With PBEsol, we obtain for Ta₂Si₃Ge (No. 38) an E_f of -0.44 eV per atom. Calculations on Hf₅Co₄Pd intermetallic (No. 123) with vdW-DF2 (remark: doubtful: it includes the strain energy of another functional's geometry) yield an E_f of -0.42 eV per atom. Calculations on a sheet of HfSTe (No. 10) (1 ML) with BEEF-vdW yield an E_f of -1.15 eV per atom. Calculations on SnGe₂SeTe₂ (No. 8) with PBEsol yield an E_f of -0.20 eV per atom. Calculations on Ti6Al2C (Fm-3m) with LDA (remark: doubtful: it includes the strain energy of another functional's geometry) yield an E_f of -0.44 eV per atom. Calculations on BiSb₃S₆ (No. 11) with MACE-MPA-0 (machine-learned potential) yield an E_f of -0.27 eV per atom. With r2SCAN, we obtain for HfPdAgIn intermetallic (No. 216) an E_f of -0.41 eV per atom. Calculations on TaRhP (Pnma) with PBEsol yield an E_f of -0.89 eV per atom.